| compound | space group | system | theory | remark | result |
|---|---|---|---|---|---|
| AlInPSb | P2221, orthorhombic | - | LDA | - | ΔE_f -0.22 eV/atom |
| BeP | C2/m, monoclinic | - | PET-OMat-S+D3(BJ) (machine-learned potential) | - | atomic volume 14.2 Å³/atom |
| RuTi2Zr2 | R-3m, rhombohedral | - | HSE06 | - | ΔE_f -0.40 eV/atom |
| AlAgF6 | R-3, rhombohedral | - | HSE06 | doubtful: a missing or small moment may come from starting with too little spin, or none | lowest zone-center optical phonon frequency (negative if imaginary) -2676 cm^-1 |
| Cu3PdHf2 | P4mm, tetragonal | - | PET-OMAD-S (machine-learned potential) | - | C44 59.64 GPa; Voigt-Reuss-Hill Poisson ratio ν_VRH 0.364 |
| GaAl3Fe4Ge4 | I4mm, tetragonal | - | PET-OMat-S (machine-learned potential) | - | atomic volume 14.5 Å³/atom |
| AlRhCl6 | C2, monoclinic | - | LDA | - | ΔE_f -1.46 eV/atom |
| SnCdAu2S3Se | Cm, monoclinic | with the lattice vectors of Ag2CdSnS3Se | HSE06 | - | lowest zone-center optical phonon frequency (negative if imaginary) 12.06 cm^-1 |
| WV | Pm-3m, cubic | - | SCAN | - | density of states within about 0.2 eV of the Fermi energy 0.788 states/eV per atom; Fermi-surface average of v_F 5.986 10⁵ m/s; structural energy difference relative to the Cmmm form -5.97 meV/atom |
| HgZn7S6Te2 | P3m1 | - | PBEsol | doubtful: the gap is so narrow that the bands may be crossed or inverted | calculated smallest valence-to-conduction band gap at the same k-point 0.021 eV |
| Ru4V3Ti | P4/mmm, tetragonal | - | HSE06 | doubtful: the cells may be in different spin or electronic states, so their differences needn't come from the stated change | ΔE_f -0.49 eV/atom |
| Ti3Pb2O8 | C2/m, monoclinic | - | PBEsol | without LO-TO splitting | highest-frequency Γ mode without LO–TO splitting 661 cm^-1 |
| GeSi3 | P-6m2 | -1% biaxial strain in the (0001) plane | r2SCAN | - | strain component in the direction normal to (0001) 0.297 % |
| PdRbKO2 | C2/m, monoclinic | - | MACE-MPA-0 (machine-learned potential) | - | ΔE_f -1.08 eV/atom |
| AlCo2Mn | Fm-3m, cubic | biaxial ε_∥ = +1.2%, (111) plane | CHGNet 0.3.0 (machine-learned potential) | - | atomic volume 11.7 Å³/atom |
| ZnPdPtTi | I-4m2, tetragonal | - | PET-OMat-S (machine-learned potential) | - | incompressibility 177 GPa |